Ca2Zn in C2/m; r2SCAN meta-GGA; mean Bader charge on calcium atoms 1.04 e; mean Bader charge on zinc atoms -2.08 e
PbSbO(PO4) in P-1; r2SCAN meta-GGA; mean Bader charge on lead atoms 1.51 e; mean Bader charge on antimony atoms 2.03 e; mean Bader charge on phosphorus atoms 3.86 e; mean Bader charge on oxygen atoms -1.48 e